{"formula": "amorphous SiO2 film surface with an areal OH density of 4.1/nm²", "case": "MoO2Cl2 adsorbed on a full inhibitor layer of 1,2,4-triazole (bound by triazole + OH* → C2H2N3* + H2O; 3.4 per nm²), 1.45 nm² cell", "xc": "r²SCAN+rVV10", "remark": "not checked against measurements; one patch of a glass that a learned potential made; the slab has a lower form", "molecular adsorption energy (negative if bound) [eV]": -1.09}